compound	space group	method	result
HfAs2	P4/nmm, no. 129	r²SCAN	shortest As–As bond length 2.65 Å; minimum Hf–As interatomic distance 2.80 Å
La2CoMnO6	C2/m, no. 12	r2SCAN+U	minimum Mn–O interatomic distance 1.91 Å; minimum Co–O interatomic distance 2.04 Å; minimum La–O interatomic distance 2.40 Å
KV2Br8	C2/m, no. 12	r2SCAN+U+rVV10	minimum V–Br interatomic distance 2.33 Å; minimum K–Br interatomic distance 3.28 Å
HoPaSe4	C2/m	r2SCAN+rVV10	minimum Pa–Se interatomic distance 2.73 Å; minimum Ho–Se interatomic distance 2.84 Å
KInCl2	P4/mmm, no. 123	r2SCAN+rVV10	minimum In–Cl interatomic distance 3.13 Å; minimum K–Cl interatomic distance 3.13 Å
MgAu2In2	Pmmn, no. 59	r²SCAN	minimum Au–In interatomic distance 2.80 Å; minimum Mg–Au interatomic distance 2.81 Å
CaSbS2Br	C2/m, no. 12	r2SCAN+rVV10	minimum Sb–S interatomic distance 2.48 Å; minimum Ca–S interatomic distance 2.77 Å; minimum Ca–Br interatomic distance 2.84 Å
KCuHfTe2S	Cmcm, no. 63	r2SCAN+rVV10	minimum Cu–S interatomic distance 2.33 Å; minimum Cu–Te interatomic distance 2.57 Å; minimum Hf–S interatomic distance 2.64 Å; minimum K–S interatomic distance 3.32 Å